Task: estimate the hybrid DFT (HSE06) result for a (110)-oriented surface of Bi₂P₄O₁₃ (space group C2/c, monoclinic) (terminated by 2 O over Bi₂O₄, from the bulk band edges).
Answer: EA 2.46 eV

Q: What does r2SCAN with HSE06 band edges give for Sn on Dy's site in Dy2O3 (space group Ia-3) (site 8a at 0 0 0, in the growth that favours it most)?
A: The formation energy with the Fermi level at midgap is 0.15 eV.

Q: What does r2SCAN with HSE06 band edges give for niobium incorporated on the titanium sublattice in TiSi₂O₆ (space group C2/c, monoclinic)?
A: The emission bandwidth at 300 K for hole capture by a center of charge 0 is 0.72 eV.

Task: estimate the r2SCAN+rVV10 with HSE06 band edges result for silicon incorporated on the gallium sublattice in GaPoBr (space group P2₁/c, monoclinic).
Answer: emission bandwidth at 300 K for hole capture by a center of charge 0 0.38 eV

Q: What does r2SCAN with HSE06 band edges give for interstitial H in MgTeO4 (space group P2/c) (in equilibrium with the phases into which the crystal would decompose) (remark: further charges may be stable)?
A: The formation energy with the Fermi level at midgap is -0.16 eV.

Task: estimate the DFT (r2SCAN) result for titanium interstitial migration in ZnTe (q = +2, unpaired electrons: 2).
Answer: three-dimensional migration energy 1.28 eV

Task: estimate the r2SCAN+rVV10 result for NiCo2Te6 (space group P-31m).
Answer: computed single-layer band gap 0.00 eV

Task: estimate the DFT (r2SCAN) result for a (110)-oriented surface of Ag₅SiO₄ (space group Pnnm, orthorhombic) (terminated by 2 O (out of Ag₂O₂) over 2 Ag (out of Ag₂O₂) and Si).
Answer: surface relaxation Δz of the outer O atoms (relative to the slab center, outward positive) -0.13 angstrom